Simulation summary

Q: What does r2SCAN give for Mg13Ir3 [R-3c]?
A: The bulk modulus B is 65 GPa.